silver cobalt iridium telluride Ag₄CoIr₃Te₈ [R3̄m]; GGA-PBEsol (remark: doubtful: the cell and its end members may not have kept one structure); mixing enthalpy with respect to R3̄m AgIrTe₂ and R3̄m AgCoTe₂ 11.60 meV atom⁻¹